First-principles data

We ran ωB97M-V//ωB97X-D3(BJ) on dissociative electron attachment to gas-phase Rh(NH2)2 forming NH2⁻ and Rh(NH2) (remark: not checked against measurements) and found that its Eth (thermochemical, 0 K) is 2.09 eV.

When the reaction SiH4* + Cl* → SiH3* + HCl* on Sc/Si-terminated ScSi(010) (axes c < a < b) is calculated with optB88-vdW//rev-vdW-DF2 (remark: the same calculation in rev-vdW-DF2 missed its lab check; the program warned about an electronic state; freeing the products takes more than this barrier; probably too high; no saddle, and the path may rise further; a reactant or product has no intact minimum), the barrier along the proposed path, relative to the separately adsorbed reactants is 2.60 eV.

We ran r2SCAN+rVV10 on monoclinic (P21/c) HfO2 with Al on 12.5% of the cation sites and compensating vacancies on 3.12% of the O sites, with the dopants filling adjacent cation planes in turn, normal to the polar phase's a axis (Hf28Al4O62 supercell, zero stress) and found that its mass density is 9.472 g/cm³ and its ω_eff of the polar phonons is 342 1/cm.

We ran hybrid DFT (HSE06) on a Ti_Ga center in CuAu-I ordered In0.5Ga0.5As (space group P-4m2) (ordered alloy, lowest-energy configuration for each charge state) (remark: not checked against measurements) and found that its ΔEf (q = +1, EF = E_VBM) at a hydrostatic volume change ΔV/V0 = -1.5% is 26 meV, its ΔEf (q = +1, EF = E_VBM) at a hydrostatic volume change ΔV/V0 = +1.5% is -25 meV, its change in defect formation energy at -2% biaxial strain in the (001) plane for charge state +1, with the Fermi level at the VBM is 133 meV, its change in defect formation energy at +2% biaxial strain in the (001) plane for charge state +1, with the Fermi level at the VBM is -100 meV, its change in defect formation energy at -1% strain under uniaxial stress along [100] of the tetragonal cell for charge state +1, Fermi level at the VBM is 70 meV and its change in defect formation energy at +1% strain under uniaxial stress along [100] of the tetragonal cell for charge state +1, Fermi level at the VBM is 1 meV.

When S on Ge's site in zinc-blende GeSi (space group F-43m) is calculated with DFT (r2SCAN), the sulfur Bader net charge at a total defect charge of +2 is -1.17 e, the sulfur Bader net charge at a total defect charge of +1 is -1.11 e and the sulfur Bader net charge at a total defect charge of 0 is -1.08 e.

When a chlorine-on-aluminum substitution in vanadium trialuminide (space group No. 139) (Al 2b site, D0_22 structure) is calculated with RPBE + defect scattering theory (remark: not checked against measurements; only the initial slope, as a whole at.% may add far less; it's magnetic in only some functionals), the Δρ0,avg/c in the dilute limit is 432 μΩ cm per at.%.

We ran RPBE on W replacing Mo at the (112)[1-10] STGB in C11b MoSi2 (area per solute atom of 0.82 nm²) (remark: not checked against measurements) and found that its change in Griffith work of interfacial separation per solute atom (Rice-Wang, negative if embrittling), solute kept at the site where cleavage finds it is 0.09 eV.

When an isolated pair of neutral F and Fe atoms (lowest electronic state found, relative to the separate atoms) is calculated with scalar-relativistic CCSD(T) (remark: not checked against measurements), the E_int at R = 0.4 Å is 942.6 eV, the E_int at R = 0.45 Å is 653.4 eV, the E_int at R = 0.5 Å is 459.4 eV, the E_int at R = 0.6 Å is 239.8 eV, the E_int at R = 0.7 Å is 135.0 eV and the E_int at R = 0.8 Å is 80.75 eV.

We ran r2SCAN ΔSCF on r2SCAN+rVV10 geometries on a C atom (bonded to 3 H and C) of intact adsorbed MeCHO on Al2O3 (amorphous, 7.2 surface OH per nm²) (areal coverage of 0.90 per square nanometer) (remark: not checked against measurements; one small patch, and a learned potential made the glass; the surface is metastable, as it has a lower form; at best metastable, as a reacted form is lower) and found that its initial-state part of the C 1s shift (relative to C bonded to 3 H and C in gaseous MeCHO) is 0.93 eV.

We ran optB88-vdW//rev-vdW-DF2 on CH2C(O)CHC(CH2)O adspecies on the Si-terminated (011) surface of PtSi (cell axes b < a < c) (remark: the same calculation in rev-vdW-DF2 missed its lab check) and found that its formation energy referenced to gas-phase CH4, H2O and H2 is 3.56 eV.

We ran r2SCAN+rVV10 on the (11-20)-oriented 180° domain wall in ZnSe with the wurtzite structure (armchair boundary between domains of opposite polarity) and found that its mean Zn bond length inside a domain is 2.444 Å, its d_mean(Zn) at the domain wall is 2.444 Å and its mean bond length of Zn at the moving wall's transition state is 2.434 Å.

We ran BEEF-vdW on rev-vdW-DF2 geometries on an ordered monolayer of the thiol C4H10S (R-SH → RS* + ½ H2, R = butyl) on (111) face of bare copper (grafting density 4.55 molecules/nm², 1 per simulation cell) (remark: not checked against measurements; without the metal adatoms that real thiolates bind) and found that its reaction energy per molecule relative to the uncoated surface and gas-phase molecules (negative = favorable) is -0.93 eV.

We ran rev-vdW-DF2 on Sc on Mo's site in free-standing monolayer 2H-MoTe2 (remark: such values missed their lab check) and found that its (+1/0) charge transition level above the VBM is -0.18 eV, its (+1/0) charge transition level below the CBM is 1.29 eV, its vacuum-aligned ε(+1/0) is -5.26 eV, its (0/-1) charge transition level above the VBM is 0.51 eV, its (0/-1) charge transition level below the CBM is 0.60 eV and its vacuum-aligned ε(0/-1) is -4.57 eV.

When CN* on Al-terminated θ-CuAl2(001) is calculated with rev-vdW-DF2 (remark: the surface itself rearranges), the net adsorbate charge (Bader partitioning of the electron density) is -1.13 e, the ΔΦ upon adsorption (1 adsorbate per 1.46 nm²) is 0.01 eV and the maximum harmonic vibrational wavenumber of the adsorbate is 1956 1/cm.

When an In atom (bonded to 6 O; 3.76 Å from the defect) at an O vacancy holding one H (charge +1; as H on metal; the missing O was bonded to 1 In and 3 Zn; nearest metals Zn at 1.8 Å, In at 2.1 Å, Zn at 2.3 Å, Zn at 2.5 Å and Zn at 3.6 Å) in amorphous In-Ga-Zn-O (In:Ga:Zn = 1:1:2) is calculated with HSE06 on r2SCAN geometries (remark: such values missed their lab check, which had only other elements; a learned potential made the glass), the nuclear quadrupole interaction constant C_Q(¹¹⁵In) is -310 MHz.

When rutile TiO2 ((110) film strained 50% of the way to the lattice of SnO2, space group Ima2, the ideal rutile cell's axes a ≤ b) is calculated with r2SCAN+rVV10 (remark: this method missed its lab check; the cell is polar, so this may be a frozen ferroelectric's response; r2SCAN+rVV10 missed a lab check of how strain shifts anatase's soft mode; undoped rutile TiO2 comes out much too soft), the frequency of the soft mode polarized along a is 120 1/cm, the frequency of the soft mode polarized along b is 120 1/cm, the soft phonon frequency for polarization along c is 58 1/cm, the soft-mode fraction of the ionic dielectric constant along a is 0.61, the soft-mode fraction of the ionic dielectric constant along b is 0.61 and the relative weight of the soft mode in the phonon part of the permittivity (E ∥ c) is 0.86.

When the reaction O-H* + SiMe3(NHSiMe3) → O-SiMe3* + SiMe3(NH2) (SiMe3(NHSiMe3) = hexamethyldisilazane) on a-HfO2 with an OH site density of 6.7 sites/nm² (surface cell area 1.19 nm², p = 10 Pa) is calculated with transition-state theory on HSE06-D3(BJ)//r2SCAN+rVV10 (remark: not checked against measurements; one patch of a glass that a learned potential made), the kB T² d ln k_des/dT for the gaseous product at 250 °C is 0.98 eV and the log10 of the desorption rate constant of the gaseous product in s⁻¹ at 250 °C is 9.5.

When a near-interfacial N-centered dangling bond (back-bond atoms: 2 Si) in a nitrided-SiO2-on-Si(001) structure (1.9 Å into the amorphous SiO2 from interface 2, total charge +1, reaction: N-H → bare N + H in a nearby bond) is calculated with HSE06 + transition-state theory with a kT/h prefactor (remark: one path at one site in one model; a carrier stays in the bands, so the reacting atoms have another charge; not checked against measurements), the lg(kf/s⁻¹), ZPE-corrected, at 125 °C is -34.1, the lg(kf/s⁻¹), ZPE-corrected, at 400 °C is -14.7, the log10 k_−1 (k_−1 in s⁻¹, reverse step, ZPE-corrected) at 125 °C is 4.3 and the log10 k_−1 (k_−1 in s⁻¹, reverse step, ZPE-corrected) at 400 °C is 8.1.

We ran PBEsol ΔSCF on r2SCAN+rVV10 geometries on an N atom (bonded to 2 C and Si, and to Si of the surface) of intact adsorbed SiMe3(NEt2) on dried non-crystalline SiO2 with strained, surface-exposed Si and free OH at an areal density of 1.4 nm⁻² (areal coverage of 0.69 per square nanometer) (remark: its lab check passed, but had no case like this; one small patch, and a learned potential made the glass; the surface is metastable, as it has a lower form) and found that its EB(N 1s) (adsorbate-free surface E_vac = 0, calibrated to one experimental line) is 405.93 eV.

When AlH3(N(CH3)3) adsorbed on Mo(110) precovered with 10.7 F per nm² (simulation cell of 1.12 nm² in the surface plane) is calculated with r2SCAN+rVV10//rev-vdW-DF2 (remark: the same calculation in rev-vdW-DF2 missed its lab check on clean surfaces; the layer rearranges into a higher form than its reference, and a lower one may exist; an adsorbed state may be short-lived; it may split as it lands; the layer has a lower arrangement that the search missed), the adsorption energy (negative values indicate binding) is -3.54 eV and the E_ads − E_ads(clean surface), positive if weaker is 0.41 eV.

When a tetragonal P4mm PbTiO3(001) ferroelectric capacitor with V(001) electrodes under short-circuit boundary conditions (16 cation planes thick, ending in TiO2 below and PbO above, bcc V strained to fit the film, abrupt single-domain model, polarized toward the top interface) is calculated with PBEsol on r2SCAN+rVV10 geometries (remark: the same calculation in HSE06 missed its lab check; the electrode is strained by up to 7.9%; carriers spilled into the film in r2SCAN+rVV10, so barriers and fields reflect a pinned band edge, not the interface), the EC − EF at the interface that the polarisation points away from is -0.06 eV, the electron Schottky barrier height with polarization pointing toward the interface is 0.02 eV, the φBp at the interface where P points from the electrode into the film is 1.79 eV and the Schottky barrier for holes ΦBp (P toward the contact) is 1.70 eV.

When an Sc atom adsorbed on divacancy-defective free-standing graphene (at its landing site) is calculated with r2SCAN+rVV10, the net atomic charge of Sc from Bader analysis is 1.71 e, the Hirshfeld moment on Sc is 0.14 Bohr magnetons, the total spin moment of the cell is 1 Bohr magnetons and the closest Sc–C distance is 2.11 Å.

We ran PBE0-D3(BJ)//ωB97X-D3(BJ) on the gas-phase dissociative electron attachment e⁻ + ZrCl3(OPh) → ZrCl3 + OPh⁻ (remark: not checked against measurements) and found that its Eth (thermochemical, 0 K) is 1.96 eV.

We ran HSE06 on r2SCAN geometries on an Rh atom dissolved interstitially in amorphous Si3N4 (charge q = +2, EF − E_VBM = Eg/2, mean of the per-cell minimum-energy sites) (remark: not checked against measurements; a learned potential made the glass; the guest binds to a flaw of the glass in some cells) and found that its formation energy with μ_Rh set to the energy of an isolated Rh atom is -1.49 eV.

We ran LAK on Nb on Si's site in a stack of amorphous SiO2 between Ru(0001) electrodes with 1.1 more O per nm² (interface 1, 2.5 Å from the electrode's outermost plane, site with 4 O neighbours, 10.5×10¹³ per cm²) (remark: one site in one model) and found that its Bader electron transfer from the defect to the electrode is 0.38 and its Bader effective charge of the Nb atom (negative = electrons gained) is 2.62 e.

We ran rev-vdW-DF2 on the reaction Ru(cyclo[CH2CHCHCHCHCH])* → Ru* + cyclo[CH2CHCHCHCHCH]* on Ru(10-15) (remark: DFT didn't follow the whole path) and found that its breaking Ru-C bond distance at the TS is 3.00 Å, its imaginary frequency of the transition state (magnitude, rigid slab) is 21 1/cm, its q_ads(TS), net Bader charge is -0.54 e and its change in forward activation energy on including zero-point energy is -0.08 eV.

When the reaction Si-O + H2 → Si-H + H-O of one molecule with one Si-O bond in OSG network (SiCOH) of composition Si27C18O45H54 with 1.5 silicon atoms per CH3 group (at one 1.63 Å bond in a bridge with Si–O–Si angle 140°, chosen for an energetically low product, nearest neighbours 3 O and 1 C for the attacked Si and 2 Si for the leaving O) is calculated with PBE0-D3(BJ) on r2SCAN+rVV10 geometries (remark: barely checked against measurements; the glass is a bond-switching model; probably about 0.2 eV too low, to judge by coupled cluster on molecules), the E(TS) − E(free molecule) − E(empty glass) is 2.43 eV and the transition-state energy above the molecule's lowest state beside the bond is 2.55 eV.

We ran r2SCAN+rVV10 on the reaction SiMe3(NMe2) → SiMe3* + NMe2* (dissociative adsorption) on bare rutile TiO2(110) (1.15 nm² cell) (remark: not checked against measurements; sensitive to the slab's thickness) and found that its adsorption energy prior to reaction, negative for binding is -1.18 eV and its reaction energy ΔE, separated reactants → product is -2.03 eV.

We ran optB88-vdW on rev-vdW-DF2 geometries on an ordered monolayer of the thiol C11H24OS (R-SH → RS* + ½ H2, R = 11-hydroxyundecyl) on (110) face of bare tungsten (grafting density 3.54 molecules/nm², 1 per simulation cell) (remark: not checked against measurements) and found that its reaction energy per molecule relative to the uncoated surface and gas-phase molecules (negative = favorable) is -3.69 eV.

We ran scalar-relativistic ωB97M-V on an isolated pair of neutral Cu and La atoms (lowest electronic state found, head-on collision, by centre-of-mass energy) (remark: not checked against measurements) and found that its minimum approach distance at an energy of 1000 eV is 0.642 Å and its minimum approach distance at an energy of 3000 eV is 0.4591 Å.

When tetragonal zirconium trialuminide (orientation-averaged, single crystal, fully diffuse surfaces, D0₂₃ structure) is calculated with r2SCAN + SOC + a Boltzmann size-effect model (remark: not checked against measurements; its bulk resistivity comes from a calculation that missed its lab check), the thin-film resistivity at 295 K and 5 nm thickness is 30.4 μΩ-cm, the thin-film resistivity at 295 K and 10 nm thickness is 21.3 μΩ-cm, the thin-film resistivity at 295 K and 20 nm thickness is 16.2 μΩ-cm and the thin-film resistivity at 295 K and 50 nm thickness is 13.0 μΩ-cm.

We ran hybrid DFT (HSE06) on t-phase (P42/nmc) HfO2 with Zr dopants on 50% of cation sites filling adjacent cation planes in turn, planes normal to b in the polar phase (Hf16Zr16O64 supercell, zero stress) and found that its shortest edge length of the pseudo-cubic unit cell is 5.066 Å, its intermediate pseudocubic lattice constant is 5.066 Å and its long-axis lattice parameter of the pseudocubic cell is 5.194 Å.